Simulation summary

When monoclinic Co2V2O7 [P21/c, monoclinic] is calculated with r2SCAN+U, the shear modulus is 50.9 GPa, the Young's modulus is 132 GPa, the Poisson ratio is 0.30, the density is 4.28 g/cm³, the hydrostatic bulk modulus is 108 GPa and the universal anisotropy index is 0.12. We ran r2SCAN on W5RuIr4 [P4/mmm] (remark: metallic, and in good metals electrons carry most of the heat) and found that its bulk over shear modulus is 1.83, its longitudinal sound speed is 5.53 km/s, its transverse sound speed is 3.11 km/s, its mean sound speed is 3.46 km/s, its Debye temperature is 419 K and its minimum lattice thermal conductivity is 1.1 W/(m K).